Computed values

With r2SCAN-D4/SMD//B3LYP-D4, we obtain for H3PO4-induced splitting of Si(OSiH3)3-OSiH3 (SiO2 model cluster) at its Si–O bond under aqueous conditions (3 additional explicit water molecules, 1 M etchant, associative mechanism) (remark: this method missed its lab check) a ΔG‡(25 °C, largest rise from reactants or any earlier minimum) of 76.7 kJ/mol and a lg(k/s⁻¹) per bond from Eyring theory at 25 °C and c(etchant) = 1 mol/L of -0.6.
With HSE06 on r2SCAN geometries, we obtain for Ge:Al (Fd-3m, [Al] = 6.8×10²⁰ cm⁻³, 1.56% of Ge sites) (periodic dopants in the neutral charge state, undoped r2SCAN lattice vectors, spin-orbit effects omitted, bottom of the conduction band taken at L) (remark: this method missed its lab check; the band edge that is followed isn't the host's outermost in this method) a calculated energy gap change of the dopant-free host with an equal number of holes in a homogeneous neutralizing background of -0.015 eV.